DFT results

Sr2MnCoO6 in P4/mmm, no. 123, -1.6% biaxial strain parallel to (100)
functional: DFT-LDA
unit-cell parameter c: 7.431 angstrom
crystal density: 6.241 g cm⁻³
average nearest-neighbor distance: 1.994 angstrom
shortest bond length from Mn to its first coordination sphere: 1.828 angstrom
d_max from Mn to its first coordination shell: 1.886 angstrom
lattice strain Δd/d0 of the (100) planes: 1.542 %

TiTaC2 in P4/mmm, no. 123, -1% uniaxial strain parallel to [100]
functional: DFT (PBEsol)
unit-cell parameter c: 4.377 angstrom
crystal density: 10.07 g cm⁻³
average nearest-neighbor distance: 2.183 angstrom
shortest bond length from Ta to its first coordination sphere: 2.183 angstrom
d_max from Ta to its first coordination shell: 2.188 angstrom
average lateral strain: 0.220 %